Calculated properties

* cubic yttria [Ia-3], Y vacancy (VY), 6-fold O-coordinated Y site, mean distance 2.28 Å, total magnetic moment 0 μB for q = -1 and 1 μB for q = -2, metastable configuration for q = -2: HISS (remark: one charge is never the lowest (negative U)) ΔQ in the one-dimensional configuration coordinate diagram (-1/-2) 6.68 amu^½ Å, ΔR_max between charge states -1 and -2 1.02 Å
* Te-doped InN (P63mc, 6.25% of N sites substituted, 2.0×10²¹ cm⁻³), periodic charge-neutral doping, pristine r2SCAN lattice constants, SOC not included: HSE06 on r²SCAN geometries (remark: not checked against measurements) Fermi level position above the CBM 2.055 eV